free-standing TiO$_{2}$(110) thin film (rutile, P42/mnm, 6 cation layers), 2×1 cell, bare, doped with 1 Ba for Ti and 1 O vacancy per 38 Å² cell, dopants in the outermost cation layer / PBEsol on r²SCAN+rVV10 geometries (remark: not checked against measurements) / solution energy (taking up rock-salt BaO and giving off rutile TiO2) -0.615 eV per Ba / change in E$_{vac}$(dopant side) − E$_{vac}$(far side) due to doping -1.20 eV
cubic scandium sesquioxide (space group Ia$\bar{3}$), magnesium substitutional on scandium next to a scandium vacancy (Mg$_\text{Sc}$–V$_\text{Sc}$), in its lowest form at each charge / HSE06 (remark: the supercell may bias an open shell's anisotropy; not checked against measurements) / lowest (most negative or least positive) strain derivative of the formation energy among defect orientations, (001) biaxial tension, charge state -1, Fermi level at the valence band maximum -78 meV/% / upper bound over defect orientations of the formation energy change per unit tensile biaxial strain in the (001) plane, charge -1, Fermi level at VBM 28 meV/% / dE_f/dε for uniaxial stress ∥ [110] (ε > 0 in tension, q = -1, E$_{F}$ = E$_{VBM}$, min. over orientations) -67 meV/% / max. dE_f/dε over orientations (uniaxial stress ∥ [110], tensile ε > 0, q = -1, E$_{F}$ = E$_{VBM}$) 88 meV/%
the gas-phase ligand exchange Rh(Me-amd)(CO)2 + Si2H6 → RhH(CO)2 + CH3NC(CH3)N(CH3)SiH2SiH3, Me-amd: N,N'-dimethylacetamidinate / ωB97X-D3(BJ) / activation entropy ΔS‡ at 298 K and 1 bar for the singlet pathway from isolated reactants -180.9 J/(mol K) / zero-point energy correction to the activation enthalpy from separated reactants (singlet pathway) 7.6 kJ/mol
amorphous indium gallium zinc oxide with an atomic ratio of In:Ga:Zn = 2:1:2, O atom (bonded to 1 In and 3 Zn; 2.68 Å from the defect) at an O vacancy holding one H (charge +1; as H on metal; the missing O was bonded to 1 In and 3 Zn; nearest metals Zn at 1.9 Å, Zn at 2.3 Å, Zn at 2.5 Å, In at 2.8 Å and Zn at 3.8 Å) / r2SCAN (remark: such values missed their lab check; a learned potential made the glass) / ¹⁷O quadrupolar coupling constant C_Q 2.88 MHz / quadrupole asymmetry parameter η 0.82
monoclinic zirconium(IV) oxide, magnesium substitutional on zirconium next to the hydrogen interstitial (Mg$_\text{Zr}$–H$_\text{i}$), charge 0, spin 1/2, about C1 symmetry, nucleus: Zr with 7 O at 2.08 to 2.19 Å, 2.08 Å from the atom with the most spin / PBEsol on HSE06 geometries (remark: this charge is never the stable one; the isotropic part is numerically unsure by about 3 MHz; the isotropic part lacks core polarization) / ⁹¹Zr isotropic hyperfine coupling constant 10.6 MHz
zinc-blende Si$_{0.5}$Ge$_{0.5}$ (space group F$\bar{4}$3m), sulfur substitutional on silicon (S$_\text{Si}$), an ordered alloy, charge +1, spin 1/2, about Td symmetry / r²SCAN on HSE06 geometries / N↑ − N↓ summed over all Ge atoms 0.69 electrons / N↑ − N↓ summed over all S atoms 0.05 electrons / N↑ − N↓ summed over all Si atoms 0.27 electrons
amorphous-phase TiSi$_{2}$O$_{6}$, reaction Ti-O + NH3 → Ti-NH2 + H-O of one molecule with one Ti-O bond, at one 1.82 Å bond picked for a low transition state, with the attacked Ti bonded to 6 O, and the leaving O to 1 Si and 1 Ti at an angle of 140° to the bond / r²SCAN+rVV10 (remark: a learned potential made the glass; other bonds change too; the attacked bond doesn't fully break) / ΔE$_{ZPE}$ at the TS (vs. free gas + empty glass) 0.04 eV / change in zero-point energy on reaction (from the free molecule and the empty glass) 0.12 eV
hydroxylated wurtzite ZnO(10$\bar{1}$0) (OH_t 3.0 nm⁻², OH_br 3.0 nm⁻², H$_{2}$O 3.0 nm⁻²), reacted acetylacetone (enol) (split into C5H7O2 (on Zn) and H (on O)), coverage 0.75 per nm² / r²SCAN on r²SCAN+rVV10 geometries (remark: other products may be lower) / vacuum level with the adsorbate relative to that of the adsorbate-free surface -0.60 eV
titanium trialuminide (space group I4/mmm), unsupported 2.97-nm-thick nanosheet with (112) faces, made, D022 structure, 13 atomic layers, 300 K, current along [11-1], by projection on atomic spheres / r2SCAN (remark: magnetic here, unlike the bulk, perhaps spuriously; functionals differ widely on its moments) / relative contribution of atomic layer 7 from the top (aluminum and titanium) to the ballistic conductance 7.4 % / relative contribution of atomic layer 8 from the top (aluminum and titanium) to the ballistic conductance 7.7 % / relative contribution of atomic layer 9 from the top (aluminum and titanium) to the ballistic conductance 7.6 % / relative contribution of atomic layer 10 from the top (aluminum and titanium) to the ballistic conductance 7.0 % / relative contribution of atomic layer 11 from the top (aluminum and titanium) to the ballistic conductance 6.8 % / relative contribution of atomic layer 12 from the top (aluminum and titanium) to the ballistic conductance 7.1 %
NbC (space group Fm-3m), Sn migration by the vacancy mechanism, on C's site, paired with a vacancy of C / r2SCAN (remark: not checked against measurements; activation energies built on it missed their lab check) / E$_{m}$ (3D) 2.80 eV / peak energy of the highest impurity–vacancy exchange step, measured from the most strongly bound impurity–vacancy pair 2.39 eV
niobium monophosphide (space group I4$_{1}$md), unsupported 1.09-nm-thick nanosheet with (112) faces, made, 10 atomic layers, unlike faces with the top one Nb-terminated, with 3.4 N atoms/nm² adsorbed in an ordered layer on the top face, 300 K, current along [11-1] / r2SCAN (remark: not checked against measurements; magnetic here, unlike the bulk, perhaps spuriously; functionals differ widely on its moments) / ballistic electrical conductance per unit width with a rigid -0.2 eV shift of the Fermi level 1.29 G₀/nm / ballistic electrical conductance per unit width with a rigid -0.1 eV shift of the Fermi level 1.80 G₀/nm / ballistic electrical conductance per unit width with a rigid +0.1 eV shift of the Fermi level 2.41 G₀/nm / ballistic electrical conductance per unit width with a rigid +0.2 eV shift of the Fermi level 3.17 G₀/nm
amorphous indium-gallium oxide (3:1 In:Ga), In atom (bonded to 5 O; 3.55 Å from the defect) at interstitial H (charge -1; as a hydroxyl; nearest metals In at 2.6 Å, In at 2.6 Å, In at 2.9 Å, In at 3.2 Å and In at 3.5 Å) / r2SCAN (remark: such values missed their lab check, which had only other elements; a learned potential made the glass; metals trap two of the electrons, and in HSE06 such forms are almost never as stable as charge +1; the sign means little, as η is near 1) / nuclear quadrupole interaction constant C_Q(¹¹⁵In) 280 MHz / quadrupole asymmetry parameter η 0.96